First-principles data

We ran rev-vdW-DF2 with HSE06 band edges on Y on Hf's site in HfZrO4 [P-1] (an ordered alloy, with the pure elements as reservoirs) (remark: not checked against measurements) and found that its E_form (EF at midgap) is 0.76 eV and its lowest-formation-energy charge state at midgap is -1 e.
We ran HSE on Co on Ti's site in tetragonal PbTiO3 [P4mm] (with the pure elements as reservoirs) (remark: a hybrid suits this metal reservoir poorly; not checked against measurements) and found that its E_form (EF at midgap) is 5.67 eV, its lowest-formation-energy charge state at midgap is -2 e, its defect formation energy ΔHD,q (q = -1, EF = EV) is 7.47 eV and its defect formation energy ΔHD,q (q = -2, EF = EV) is 8.82 eV.
When Si_Ge in cristobalite-like GeSe2 [I-42d] (each chemical potential set to the energy per atom of the pure element) is calculated with rev-vdW-DF2 with HSE06 band edges (remark: not checked against measurements), the E_form (EF at midgap) is -0.54 eV and the lowest-formation-energy charge state at midgap is 0.00 e.
When Au_Zn in ZnInGaO4 [R3m] (each chemical potential set to the energy per atom of the pure element) is calculated with HSE (remark: not checked against measurements), the E_form (EF at midgap) is 4.75 eV, the lowest-formation-energy charge state at midgap is 1 e, the defect formation energy ΔHD,q (q = +2, EF = EV) is 2.85 eV, the defect formation energy ΔHD,q (q = +1, EF = EV) is 3.23 eV, the defect formation energy ΔHD,q (q = 0, EF = EV) is 5.22 eV and the defect formation energy ΔHD,q (q = -1, EF = EV) is 7.63 eV.